## Nb, P at a substitutional site (PNb)
DFT-PBEsol results
remark: this method missed its lab check
relaxation volume: -7.0 Å³

## 3C-SiC (F-43m), Al on Si's site next to B on Si's site, in its lowest form at each charge
hybrid DFT (HSE06) results
remark: not checked against measurements
relaxation volume (charge 0): -1.3 Å³
slope of the formation energy with tensile biaxial strain in the (001) plane (charge 0, minimum over orientations): 2 meV/%
slope of the formation energy with tensile biaxial strain in the (001) plane (charge 0, maximum over orientations): 70 meV/%
slope of the formation energy with tensile strain under uniaxial stress along [110] (charge 0, minimum over orientations): -7 meV/%
slope of the formation energy with tensile strain under uniaxial stress along [110] (charge 0, maximum over orientations): 65 meV/%